DFT results

PBE gives InGaN$_2$ (P3m1) a volume of 13.9 A^3/atom.